Simulation summary

| Compound | Symmetry | Theory | Remark | Enthalpy of formation [eV per atom] |
|---|---|---|---|---|
| PbCd4Te4Se | Imm2 | SCAN | doubtful: it includes the strain energy of another functional's geometry | -0.44 |
| ZrPt2S4Se2 | Cm | rev-vdW-DF2 | - | -0.85 |
| LaCuZnAl2 | I-4m2 | PET-MAD-S 1.6 (machine-learned potential) | - | -0.43 |
| MnRhPtSn | F-43m | rSCAN | doubtful: it includes the strain energy of another functional's geometry | -0.54 |
| Pt2Mo-type VNi2 | Immm | GAM | - | -0.15 |
| Ti3WCN | Imm2 | r2SCAN+SOC | doubtful: it includes the strain energy of another functional's geometry | -0.87 |
| CuIn3As2Se2 | P-4m2 | DFT (r2SCAN) | - | -0.47 |
| TaTiMoS6 | P3m1 | rVV10 | - | -1.13 |
| Al5PSb4 | R3m | DFT (r2SCAN) | - | -0.31 |
| CsHBrI | Pm | DFT (LDA) | doubtful: it includes the strain energy of another functional's geometry | -1.17 |
| TaCuSi2 | P4/nmm | PET-OMat-S (machine-learned potential) | - | -0.33 |
| Ti3S2Se4 | P3m1 | rVV10 | - | -1.21 |
| LaYS3 | Cmcm | DFT (r2SCAN) | - | -2.51 |
| Hf3Au | Pm-3n | PET-OMAD-S (machine-learned potential) | - | -0.32 |
| NbWSiC3 | P3m1 | r2SCAN+SOC | - | 0.16 |
| BaScB2O6 | R-3 | SevenNet-0 (machine-learned potential) | - | -2.77 |